First-principles data

[WC] Ni3AgSn3 (space group Cm): calculated band gap = 0.00 eV
[HSE12] ZnAs2 (space group P21/c), (001) surface, 7.8 Å film: calculated band gap = 1.62 eV [experimental value: bulk ZnAs2 (P21/c): band gap 0.92 eV]